Calculated properties

Sc/P co-doped tetragonal Hf0.5Zr0.5O2 (P42/nmc) with 6.25% Sc and 6.25% P on the cation sites, relaxed lattice parameters and positions (zero stress), one Hf14Zr14Sc2P2O64 SQS, no configurational averaging / r2SCAN+rVV10 (remark: the tetragonal cell is distorted, and is tetragonal only on average) / effective coordination number around Sc: 6.1 / mean bond distance of Sc to its bonded neighbours: 2.141 Å / effective coordination number around Hf: 6.4 / mean bond distance of Hf to its bonded neighbours: 2.121 Å / effective coordination number around Zr: 6.4 / mean bond distance of Zr to its bonded neighbours: 2.137 Å